Calculated properties

| crystal | symmetry | case | functional | remark | result | experiment |
|---|---|---|---|---|---|---|
| Hf2SSeTe2 | Cm | - | optB88-vdW | - | mean density of states in a window of roughly ±0.4 eV centred on EF 0.163 states/eV per atom | - |
| boron nitride (BN) | P-6m2, No. 187 | isolated sheet, 2 layers | DFT-PBE | doubtful | IP 5.8 eV | - |
| Sn₂Pt₂S₄TeSe₃ | - | isolated sheet | DFT-PBEsol | - | ΔE_mix vs. isostructural 2D SnPtS₂Se₂ and 2D SnPtS₂Te₂ 1.554 meV per atom | - |
| (010) Ni₂GeSi surface | Pmn2₁, No. 31 | 16.0 Å film | DFT-PBE | - | E_vac − EF 4.6 eV | - |
| (10-10) HfZr₂N₃ surface | P-3m1, No. 164 | 5.6 Å film | vdW-DF2 | - | E_vac − EF 3.6 eV | - |
| beta-Ga2O3 | C2/m | (100) surface, 17.9 Å film | WC | doubtful: it includes the strain energy of another functional's geometry | specific surface energy 0.7 J m-2 | - |
| indium(III) telluride (In₂Te₃) | R-3m, No. 166 | - | PBE+D3(BJ) | - | a-axis lattice constant 4.283 Å; c 28.16 Å; calculated density 6.821 g cm⁻³; avg. NN distance rNN 2.950 Å; mean interlayer d-spacing 9.385 Å | a = 4.27, c = 29.65 Å (tetradymite type, high-pressure phase); In2Te3 (sphalerite, F-43m): density 5.8 g/cm³ (high-temperature form) |
| Pb₄TeSe₃ | Pm-3m, No. 221 | - | DFT-PBE | - | calculated density 7.854 g cm⁻³; avg. NN distance rNN 3.159 Å; a-axis lattice constant 6.319 Å; average distance from Te to its 6 nearest neighbors 3.159 Å; average distance from Se to its 6 nearest neighbors 3.159 Å | - |
| (110) Hf₅C₂N₃ surface | I4/mmm, No. 139 | 9.1 Å film | DFT-PBE | - | E_vac − EF 2.7 eV | - |
| Fe₃Co | R-3m, No. 166 | Zn on the Co site, 20% Zn | DFT-PBEsol | - | mean density of states in a window of roughly ±0.4 eV centred on EF 0.906 states/eV per atom; spin polarization near the Fermi level -3.68 %; net μ_spin per cell 39.69 μB; maximum atom-resolved spin moment 2.249 μB | - |
| CdI2-type magnesium iodide | P-3m1, No. 164 | isolated sheet, 4 layers | DFT (LDA) | doubtful: differences from other cells or methods may come from unequal k-meshes, smearings or other settings | me* 0.23 m_e | - |
| Sn₃Ge₅Si₄C₄ | Cm, No. 8 | - | DFT (LDA) | doubtful: it includes the strain energy of another functional's geometry | formation energy 0.2 eV per atom | - |
| ZrLi | P4/nmm, No. 129 | - | DFT-PBE | - | cell volume per atom 22 Å3/atom | - |
| In₄P₃Sb | I-42m, No. 121 | - | DFT-PBEsol | doubtful: the gap is so narrow that the bands may be inverted | orientationally averaged effective hole mass (harmonic average) 0.054 m_e | - |
| (100) double perovskite strontium magnesium tungstate surface | I4/m, No. 87 | 11.3 Å film | DFT-PBE | - | IP 5.4 eV | - |
| Li₄V₂MoWO₈ | P-1, No. 2 | - | DFT-r2SCAN | - | calculated density 6.465 g cm⁻³; avg. NN distance rNN 2.030 Å; a-axis lattice constant 5.432 Å; lattice parameter b 5.531 Å; c 5.534 Å; average distance from Mo to its 6 nearest neighbors 2.102 Å | - |
| (001) PdTeSe surface | C2/m, No. 12 | 11.5 Å film | DFT-PBE | - | E_vac − EF 5.1 eV | - |
| (010) ScAlN₂ surface | Pmmn, No. 59 | 6.5 Å film | DFT-PBEsol | - | avg. NN distance rNN 2.076 Å; geometric slab thickness excluding atomic radii 4.399 Å; smallest interatomic separation 2.007 Å | - |
| delafossite CuInO2 | R-3m | (11-20) surface, 5.0 Å film | DFT-HSE06 | - | IP 5.2 eV | - |
| CaF2-type nickel disilicide | - | - | DFT-PBE | - | a-axis lattice constant 5.449 Å; calculated density 4.716 g cm⁻³; avg. NN distance rNN 2.359 Å; average distance from Ni to its 8 nearest neighbors 2.359 Å | a = 5.41 Å (C1 (CaF2 type)), density 4.83 g/cm³ |
| (100) B11 ZrAg surface | - | 3.4 Å film | DFT-PBEsol | - | mean density of states in a window of roughly ±0.2 eV centred on EF 1.157 states/eV per atom | - |
| Mo3CrN4 | P-3m1 | neutral Cr vacancy, 32-atom cell, from the pure elements | DFT-PBEsol | - | formation enthalpy 0.3 eV | - |
| Zn3SSe2 | P3m1 | - | HSE06@PBE | - | theoretical largest eigenvalue gap in the neighborhood of the Fermi level 2.265 eV; theoretical HOMO-LUMO gap 2.265 eV | - |
| (001) Hf₃TiO₈ surface | Immm, No. 71 | 10.0 Å film | HSEsol | - | IP 8.0 eV | - |